First-principles data

Within hybrid DFT (HSE06), Pb2CdSnTe4 (space group P4mm) (-1.6% biaxial strain in the (110) plane) is found to have a cell volume per atom of 31.5 Å3/atom.
cubic Laves phase Cr2Ti (+0.5% [111] uniaxial strain) was studied in DFT (r2SCAN), where its lowest optical phonon frequency at Γ (imaginary shown as negative) equals 235.3 cm-1.